Simulation summary

[HSE06] beta-SiC, Sc(Si) center, net spin 0 μB at charge +1 and 1 μB at charge 0 (remark: the spin is unsure; may be a broken-symmetry spin state): mass-weighted displacement ΔQ between charge states +1 and 0 = 1.19 amu^½ Å, ΔR_max between charge states +1 and 0 = 0.17 Å